- MoSiC2 [P63mc], Nb substituting for Mo, 12.5% Nb: DFT-LDA electronic DOS in a window of about ±0.4 eV centered on the Fermi energy 0.428 states/eV per atom
- B2 ZnAg: r2SCAN meta-GGA electronic DOS in a window of about ±0.4 eV centered on the Fermi energy 0.242 states/eV per atom
- zinc-blende SnGe, P at the Ge position (P_Ge), doped with 6.25% phosphorus: PBE+D3 electronic DOS in a window of about ±0.4 eV centered on the Fermi energy 0.133 states/eV per atom
- Al [No. 139], substitutional Zn (Zn_Al), 1 in every 36 substituted: DFT (PBE) electronic DOS in a window of about ±0.4 eV centered on the Fermi energy 0.396 states/eV per atom
- BaIr2P2 [I4/mmm], S substituting for P, 1 in 10: r2SCAN meta-GGA electronic DOS in a window of about ±0.4 eV centered on the Fermi energy 0.430 states/eV per atom
- Pt5Cu3Al2 [No. 12]: r²SCAN+SOC electronic DOS in a window of about ±0.4 eV centered on the Fermi energy 0.475 states/eV per atom
- Mo3CrCN3 [No. 156], O at the C position (O_C), 1 in every 4 substituted: DFT (PBEsol) electronic DOS in a window of about ±0.4 eV centered on the Fermi energy 0.483 states/eV per atom
- FeNiB2 [No. 38]: DFT (PBE) electronic DOS in a window of about ±0.4 eV centered on the Fermi energy 0.415 states/eV per atom, near-EF spin polarization -1.22 %, maximum spin magnetic moment on a single atom 1.158 μ_B